{"compound": "monoclinic HfO2", "space_group": "P21/c", "system": "Ti on Hf's site next to interstitial N, charge 0, spin 1/2, about C1 symmetry, nucleus: O with 1 N at 1.32 Å, 1 Ti at 1.94 Å and 2 Hf at 2.54 to 2.81 Å, part of the defect, 1.32 Å from the atom with the most spin", "method": "r²SCAN on HSE06 geometries", "remark": "this charge is never the stable one", "nuclear quadrupole coupling constant of ¹⁷O [MHz]": -8.30, "Voronoi spin population of the atom [electrons]": 0.338}
{"compound": "alpha-alumina", "space_group": "R-3c, no. 167", "system": "Al-site Pt, charge +2, spin 1/2, about C1 symmetry, nucleus: O with 4 Al at 1.84 to 2.05 Å, 3.46 Å from the atom with the most spin", "method": "r²SCAN on HSE06 geometries", "nuclear quadrupole coupling constant of ¹⁷O [MHz]": 2.35, "Voronoi spin population of the atom [electrons]": 0.036}
{"compound": "monoclinic zirconia", "system": "Nb-vacancy pair (Nb(Zr)–V(O)), charge -1, spin 1, on the O site with 4 Zr at a mean 2.21 Å, about C1 symmetry, nucleus: O with 2 Zr at 2.01 to 2.09 Å and 1 Nb at 2.14 Å, 2.14 Å from the atom with the most spin", "method": "r²SCAN on HSE06 geometries", "nuclear quadrupole coupling constant of ¹⁷O [MHz]": -1.27, "Voronoi spin population of the atom [electrons]": 0.070}
{"compound": "ordered Hf0.5Zr0.5O2", "space_group": "Pc, no. 7", "system": "La-W pair (La(Zr)–W(Hf)), polar orthorhombic phase, Hf and Zr in alternate (001) planes, charge -2, spin 3/2, about C1 symmetry, nucleus: O with 1 Hf at 2.03 Å and 2 Zr at 2.04 to 2.15 Å, 2.85 Å from the atom with the most spin", "method": "DFT-HSE06", "remark": "the sign means little, as η is near 1", "nuclear quadrupole coupling constant of ¹⁷O [MHz]": 0.87, "quadrupolar asymmetry parameter ηQ": 0.98}